DFT results

6-cation-layer rutile (P42/mnm) TiO2(101) slab in vacuum, (2×1) cell, 1 NH3(ads)/50 Å² on each side by one-shot HSE06 on r²SCAN+rVV10 orbitals and geometries (remark: not checked against measurements; these methods wrongly put other TiO2 phases below rutile) => energy relative to the bulk rutile (P42/mnm) phase and free NH3 at 0 K 184.9 meV per cation
wurtzite GaN with 4.17% Ca and 4.17% Zr on the cation sublattice, fully relaxed, single Ga44Ca2Zr2N48 SQS, single domain by hybrid DFT (HSE06) (remark: not checked against measurements) => elastic constant C11 331 GPa, elastic constant C12 133 GPa, elastic constant C13 105 GPa, elastic constant C33 340 GPa, elastic constant C44 90 GPa